Calculated properties

Q: What does r2SCAN give for the nearest metal to an H on metal at an O vacancy holding one H (charge +1) in amorphous InGaZnO4 (cooled at 270 K/ps) (remark: such values missed their lab check; a learned potential made the glass; some sites include a lasting rearrangement of the glass)?
A: The largest magnitude of the ⁷¹Ga quadrupole coupling constant C_Q over 14 sites where the metal is Ga is 29.2 MHz, the standard deviation (1σ) of the magnitude of the ⁷¹Ga quadrupolar coupling constant C_Q over 14 sites where that atom is Ga is 7.6 MHz, the size of the quadrupole coupling C_Q of ⁷¹Ga (mean over the 9 sites where it's bonded to 3 O and 1 H) is 17.9 MHz and the size of the quadrupole coupling C_Q of ⁷¹Ga (mean over the 4 sites where it's bonded to 4 O and 1 H) is 13.8 MHz.

Task: estimate the HSE06 on r2SCAN geometries result for the nearest metal to an H on metal at interstitial H (charge -1) in amorphous In-Ga-Zn oxide (In:Ga:Zn = 1:4:1) (remark: such values missed their lab check; a learned potential made the glass; some sites include a lasting rearrangement of the glass; most sites probably have a lower form).
Answer: ⁷¹Ga QCC magnitude (C_Q), avg. of 6 sites where the metal is Ga 19.8 MHz, ⁷¹Ga QCC magnitude (C_Q), min. of 6 sites where the metal is Ga 10.9 MHz, largest magnitude of the ⁷¹Ga quadrupole coupling constant C_Q over 6 sites where the metal is Ga 24.0 MHz and standard deviation (1σ) of the magnitude of the ⁷¹Ga quadrupolar coupling constant C_Q over 6 sites where that atom is Ga 5.1 MHz

Task: estimate the LAK on r2SCAN geometries result for the nearest metal to an H on metal at interstitial H (charge -1) in amorphous Ga2O3 (remark: such values missed their lab check; a learned potential made the glass; some sites aren't minima in HSE06; some sites include a lasting rearrangement of the glass; most sites probably have a lower form).
Answer: ⁷¹Ga QCC magnitude (C_Q), avg. of 16 sites where the metal is Ga 25.2 MHz, ⁷¹Ga QCC magnitude (C_Q), min. of 16 sites where the metal is Ga 6.8 MHz, largest magnitude of the ⁷¹Ga quadrupole coupling constant C_Q over 16 sites where the metal is Ga 46.0 MHz, standard deviation (1σ) of the magnitude of the ⁷¹Ga quadrupolar coupling constant C_Q over 16 sites where that atom is Ga 8.9 MHz, size of the quadrupole coupling C_Q of ⁷¹Ga (mean over the 9 sites where it's bonded to 3 O and 1 H) 25.0 MHz and size of the quadrupole coupling C_Q of ⁷¹Ga (mean over the 6 sites where it's bonded to 4 O and 1 H) 28.7 MHz

Task: estimate the HSE06 on r2SCAN geometries result for the nearest metal to an H on metal at an O vacancy holding two H (charge +2) in amorphous In-Ga oxide (In:Ga = 1:1) (remark: such values missed their lab check; a learned potential made the glass; some sites aren't minima in HSE06).
Answer: ⁷¹Ga QCC magnitude (C_Q), avg. of 4 sites where the metal is Ga 20.4 MHz, ⁷¹Ga QCC magnitude (C_Q), min. of 4 sites where the metal is Ga 14.2 MHz, largest magnitude of the ⁷¹Ga quadrupole coupling constant C_Q over 4 sites where the metal is Ga 25.6 MHz and standard deviation (1σ) of the magnitude of the ⁷¹Ga quadrupolar coupling constant C_Q over 4 sites where that atom is Ga 6.0 MHz